Simulation summary

With DFT-r2SCAN, we obtain for Hf3GaC2 [#194] an average Hf vibrational frequency ωav of 152 1/cm, an average Ga vibrational frequency ωav of 126 1/cm and an average C vibrational frequency ωav of 580 1/cm.